DFT results

freestanding (101)-oriented ZrO2 thin film 8 cation layers thick, cut from the ferroelectric orthorhombic Pca2_1 phase, polar axis along c, 1×2 supercell, 1 O²⁻ transferred from the negative to the positive surface per 74 Å² by one-shot HSE06 on r²SCAN+rVV10 orbitals and geometries (remark: this method missed its lab check; the k-mesh can miss a band edge) => IP (bulk VBM, P⁺ surface) 7.58 eV, bulk-referenced ionization potential of the negatively polarized surface 7.17 eV